Computed values

tetragonal Al3NbRh2 (P4/mmm, #123), (1 1 0) facet, 6.2 Å slab by r2SCAN+SOC => work function 4.52 eV
orthorhombic SrZn (Pnma, #62), (0 0 1) facet, 15.5 Å slab by DFT-HSE06 (remark: doubtful: it includes the strain energy of another functional's geometry) => E_surf 0.50 J/m^2
monoclinic Co2NiPd4Pt (Pm, #6) by DFT-r2SCAN => density of electronic states g(E) within roughly 0.4 eV on either side of the Fermi level 0.951 states/eV per atom, DOS spin polarization near E_F -54.92 %, largest single-site spin moment (m_max) 2.130 μB
tetragonal NiRh8 (I4/mmm, #139), (0 0 1) facet, 7.5 Å slab by HISS => theoretical VBM–CBM gap 0.00 eV
monoclinic ordered In0.5Ga0.5S0.5Te0.5 (Pm, #6), neutral vacant indium site (Va_In) (next to 1 In and 3 Te), 32-atom simulation cell by DFT-HSE06 => theoretical largest E_g near the Fermi energy 0.448 eV, theoretical E_LUMO − E_HOMO 0.000 eV, largest single-site spin moment (m_max) 0.210 μB
AgGaPd2, thin (110)-oriented layer, ca. 8 Å thick, outermost silver exchanged for lithium by DFT-r2SCAN (remark: doubtful) => density of electronic states g(E) within roughly 0.2 eV on either side of the Fermi level 0.296 states/eV per atom
trigonal InNi2PdSb (P3m1, #156), (11-20) facet, 4.2 Å slab by DFT-r2SCAN => average nearest-neighbor distance 2.535 Å, film thickness t from the outermost nuclear positions 2.491 Å, minimum distance between any two atoms 2.487 Å
fluorite-type Al2Pt (Fm-3m, #225), substitutional magnesium on the platinum site (Mg_Pt), 1 in every 8 substituted by DFT-r2SCAN => energy of substitution 4.18 eV
monoclinic Al3AuLa3 (C2/m, #12), neutral gold on the aluminum site (Au_Al) (next to 2 Al), 42-atom simulation cell by DFT-PBEsol => density of electronic states g(E) within roughly 0.4 eV on either side of the Fermi level 0.705 states/eV per atom
triclinic ordered In0.75Al0.125Ga0.125Se0.75S0.25 (P1, #1) by r2SCAN+D3(BJ) => hole effective mass m_h* harmonically averaged over directions 0.301 m_e, mixing energy relative to In3GaSe3S and In3AlSe3S in the Cm structure -0.347 meV/atom
As4S3Te3 (Cm), sheet, 2 layers by HSE06@PBE (remark: doubtful) => electron affinity χ 5.54 eV
orthorhombic Ag2CCa4N (Amm2, #38) by r2SCAN+rVV10 (remark: doubtful: it includes the strain energy of another functional's geometry) => ΔH_f -0.27 eV atom⁻¹
CaFeTeO6 (P312) by HLE17 => theoretical largest E_g near the Fermi energy 0.605 eV, theoretical E_LUMO − E_HOMO 0.000 eV
YMn2B2 (I4/mmm), C substituting for B, 1 in 10 by DFT (LDA) => density of electronic states g(E) within roughly 0.4 eV on either side of the Fermi level 0.688 states/eV per atom, DOS spin polarization near E_F 3.12 %, net spin magnetic moment per cell 16.02 μB, largest single-site spin moment (m_max) 1.847 μB
rhombohedral Mg2Pd3Sn2 (R3m, #160), neutral magnesium on the palladium site (Mg_Pd) (site 1 of 3), 28-atom cell, μ_i = μ_i(pure element) by DFT-r2SCAN (remark: doubtful) => E_form 1.98 eV
tetragonal PbSe2 (I4/mcm, #140), substitutional carbon on the selenium site (C_Se), 25% C-doped by r2SCAN+rVV10 => theoretical E_LUMO − E_HOMO 0.000 eV